Computed values

- trigonal SnY3Mg2 (space group P-3m1, No. 164): GGA-PBEsol (remark: without LO-TO splitting) highest zone-center phonon frequency 236 cm-1
- tetragonal Al2CaSb (space group P4/mmm, No. 123): optPBE-vdW (remark: without LO-TO splitting) highest zone-center phonon frequency 235 cm-1
- trigonal Al6Cu2CoRu (space group P3m1, No. 156): HSE (remark: without LO-TO splitting) highest zone-center phonon frequency 396 cm-1
- rhombohedral ZnHg3Se2Te2 (space group R3m, No. 160): GGA-PBEsol (remark: without LO-TO splitting) highest zone-center phonon frequency 184 cm-1
- tetragonal Ni8AuRhV2 (space group P-4m2, No. 115): MACE-MPA-0 (machine-learned potential) (remark: without LO-TO splitting) highest zone-center phonon frequency 394 cm-1
- Li2AgAsI6 (space group R-3): MACE-MPA-0 (machine-learned potential) (remark: without LO-TO splitting) highest zone-center phonon frequency 189 cm-1
- tetragonal MoNb2Ge2 (space group P4/mbm, No. 127): HSEsol (remark: without LO-TO splitting) highest zone-center phonon frequency 314 cm-1
- tetragonal Co4VHf3 (space group P4/mmm, No. 123): MACE-MPA-0 (machine-learned potential) (remark: without LO-TO splitting) highest zone-center phonon frequency 196 cm-1
- tetragonal AsSO (space group I4/mmm, No. 139): SevenNet-0 (machine-learned potential) (remark: without LO-TO splitting) highest zone-center phonon frequency 489 cm-1
- Zr5Mo2 (space group I4/mmm): GGA-PBEsol (remark: without LO-TO splitting) highest zone-center phonon frequency 261 cm-1
- MnMoP2 (space group P63/mmc): HSE (remark: doubtful; without LO-TO splitting) highest zone-center phonon frequency 418 cm-1
- C15 Co2Zr, +0.5% (001) biaxial strain: MACE-MPA-0 (machine-learned potential) (remark: without LO-TO splitting) highest zone-center phonon frequency 276 cm-1
- hexagonal Ir2B3 (space group P6_3/mmc, No. 194): MACE-MPA-0 (machine-learned potential) (remark: doubtful: it relaxed to a cell whose proportions differ from the given one's by over 8%; without LO-TO splitting) highest zone-center phonon frequency 671 cm-1
- rhombohedral GaBPAs (space group R3m, No. 160), +2.4% (0001) biaxial strain: HSE (remark: without LO-TO splitting) highest zone-center phonon frequency 728 cm-1
- trigonal ordered HgSe0.375Te0.625 (space group P3m1, No. 156): SevenNet-0 (machine-learned potential) (remark: without LO-TO splitting) highest zone-center phonon frequency 146 cm-1
- orthorhombic ZnCu2GeS4 (space group Ama2, No. 40): MACE-MPA-0 (machine-learned potential) (remark: without LO-TO splitting) highest zone-center phonon frequency 351 cm-1